Within rev-vdW-DF2, SiC(CH3)(NCH3)2* on NiSi(010) (Ni/Si termination, cell with b < a < c) (remark: the surface itself rearranges; a pose that displaces a surface atom is lower) is found to have a r(C–Si) within the adsorbate of 1.99 Å.